{"compound": "OS2W", "space_group": "P6/mmm", "method": "PET-MAD-S 1.6 (machine-learned potential)", "remark": "doubtful: the cell and its end members may not have kept one structure", "formation energy referenced to the P6/mmm phases of WO3 and WS3 [meV per atom]": -2.760}